Simulation summary

1. Ti2V3Cu (space group R-3m): r2SCAN (remark: without LO-TO splitting) top zone-centre optical mode 350 1/cm
2. Al2Sn2Se3S (space group Fmm2): LDA (remark: without LO-TO splitting) top zone-centre optical mode 443 1/cm
3. KSr$_2$O$_6$I (space group #148), biaxial ε$_∥$ = +1.5%, (11-20) plane: PBEsol (remark: without LO-TO splitting) top zone-centre optical mode 687 1/cm
4. CuBiTiS$_4$ (space group #74), in the CuBiHfS$_4$ lattice: PBEsol (remark: without LO-TO splitting) top zone-centre optical mode 316 1/cm
5. Ir$_2$Cu$_2$Pd (space group #166): PET-OMat-S (machine-learned potential) (remark: without LO-TO splitting) top zone-centre optical mode 236 1/cm
6. SnZrS$_3$Se (space group #8): rVV10 (remark: without LO-TO splitting) top zone-centre optical mode 309 1/cm
7. Pb$_2$GeSi$_5$ (space group #156): r2SCAN (remark: without LO-TO splitting) top zone-centre optical mode 448 1/cm
8. TiNb$_2$Mo$_3$ (space group #35): HSE06 (remark: without LO-TO splitting) top zone-centre optical mode 256 1/cm
9. Hg$_2$ZnSeTe$_2$ (space group #44), -3.6% uniaxial strain parallel to [100]: SOGGA11 (remark: without LO-TO splitting) top zone-centre optical mode 176 1/cm
10. TaRu$_2$Si (space group #123): LDA (remark: without LO-TO splitting) top zone-centre optical mode 365 1/cm
11. PNO$_2$Cl$_6$ (space group #12): rVV10 (remark: without LO-TO splitting) top zone-centre optical mode 2248 1/cm
12. SrAgAsO$_4$ (space group #63), in the CaAgAsO$_4$ lattice: r2SCAN (remark: without LO-TO splitting) top zone-centre optical mode 885 1/cm
13. PdNiGe (space group P4/nmm), +0.5% uniaxial strain along [110]: PET-OMat-S (machine-learned potential) (remark: without LO-TO splitting) top zone-centre optical mode 284 1/cm
14. Cs$_2$CaCl$_2$I$_2$ (space group #139), +3% [100] uniaxial strain, lateral dimensions fixed: r2SCAN (remark: without LO-TO splitting) top zone-centre optical mode 235 1/cm
15. Sr$_2$Ca$_2$Mg$_2$P$_2$BiSb (space group #8): PBEsol (remark: without LO-TO splitting) top zone-centre optical mode 308 1/cm
16. InGa$_5$Sb$_6$ (space group #156): PET-OMAD-S (machine-learned potential) (remark: without LO-TO splitting) top zone-centre optical mode 212 1/cm